| Formula | Case | Method | Remark | Result |
|---|---|---|---|---|
| gas-phase reaction RuO4 + Si(OH)3(Si(OH)3) → RuO2(OSi(OH)3)2 | second reactant: a molecular model of an oxygen vacancy, which is an Si-Si bond; surface modeled: silica | ωB97M-V on a saddle from the learned potential OrbMol-v2 | not checked against measurements; DFT didn't confirm this saddle | singlet transition-state energy without ZPE relative to the free reactants 2.1 kJ/mol |
| Co(iPr-dad)2 adsorbed on Si-terminated CoSi2(111) | iPr-dad: 1,4-diisopropyl-1,4-diazabutadiene | rev-vdW-DF2 | - | adsorption zero-point energy difference, adsorbed minus free state 0.06 eV; net adsorbate charge (Bader partitioning of the electron density) 0.33 e; ΔΦ upon adsorption (1 adsorbate per 1.49 nm²) -1.54 eV; highest harmonic vibrational frequency of the adsorbate 3106 cm⁻¹ |
| amorphous In-Ga-Zn oxide (In:Ga:Zn = 2:2:1) | O atom (bonded to 2 In, 1 Ga and 1 Zn at 1.90 to 2.19 Å), defect-free, quenched sample 5 | HSE06 on r2SCAN geometries | such values missed their lab check; a learned potential made the glass | C_Q (e²qQ/h) of ¹⁷O 1.84 MHz |
| ReH⁺ → Re⁺ + H in the gas phase | - | ωB97M-V//ωB97X-D3(BJ) | not checked against measurements | dissociation energy (T = 0 K) 2.45 eV |
| monoclinic hafnium(IV) oxide | complex formed by a La substitutional on Hf and the O vacancy, charge 0, spin 1/2, on the O site with 3 Hf at a mean 2.08 Å, about C1 symmetry, nucleus: La with 7 O at 2.23 to 3.13 Å, part of the defect, 3.74 Å from the atom with the most spin | r2SCAN on HSE06 geometries | - | atomic spin population (Voronoi partitioning) 0.203 electrons |
| polar orthorhombic (Pca21) ZrO2 with Sr on 3.12% of the cation sites and compensating vacancies on 1.56% of the O sites | (111) film at +2% biaxial strain, one quasi-random Zr31SrO63 cell, single domain, axis 1 the long one and 3 along the polarization as counted from fluorite | PBEsol | not checked against measurements | elastic modulus C11 281 GPa; elastic modulus C22 341 GPa; elastic modulus C33 343 GPa; elastic modulus C23 110 GPa; elastic modulus C13 84 GPa; elastic modulus C12 107 GPa |
| bare Cu(110) | HfCl4 adsorbed, 1.08 nm² cell | optB88-vdW//r2SCAN+rVV10 | not checked against measurements | adsorption energy of the intact molecule, negative when bound -1.75 eV |
| gas-phase dissociative electron attachment e⁻ + Ga(O)Me → GaMe + O⁻ | - | PBE0-D3(BJ)//ωB97X-D3(BJ) | not checked against measurements | thermodynamic threshold energy at 0 K 2.89 eV |
| [CoCl(OH)(H$_{2}$O)$_{3}$] in aqueous solution | trigonal bipyramidal, quartet | B3LYP-D4/C-PCM with no outer waters | - | r(Co–Cl) 2.332 angstrom; Co–O distance to the hydroxido ligand 1.909 angstrom; d$_{min}$(Co–OH2) 2.088 angstrom; greatest cobalt–oxygen bond length to an aqua ligand 2.283 angstrom |
| surface reaction CCHCHC(CH)CHC_ads → CCHCHC(C)CHC_ads + H_ads on single-crystal Ru(0001) | - | RPBE//rev-vdW-DF2 | - | forward activation barrier from the adsorbed reactant 0.18 eV |
| amorphous-phase In$_{2}$O$_{3}$ | O atom (bonded to 4 In; 2.67 Å from the defect) at an O vacancy holding two H (charge +2; as one H on metal and a hydroxyl; the missing O was bonded to 4 In; nearest metals In at 1.9 Å, In at 2.2 Å, In at 2.3 Å, In at 2.5 Å and In at 3.7 Å) | LAK on r2SCAN geometries | such values missed their lab check; a learned potential made the glass | C_Q (e²qQ/h) of ¹⁷O 2.90 MHz |
| tetragonal (P42/nmc) HfO2 with Al on 6.25% of the cation sites and Nb on 6.25% of the cation sites | clamped to the polar phase's (001) plane at -2% biaxial strain, in its own lowest orientation, one quasi-random Hf28Al2Nb2O64 cell | r2SCAN+rVV10 | the tetragonal cell is distorted, and is tetragonal only on average | V/N$_{cation}$ 32.85 Å3; average in-plane normal stress, (σ$_{1}$ + σ$_{2}$)/2, tension positive -3.9 GPa |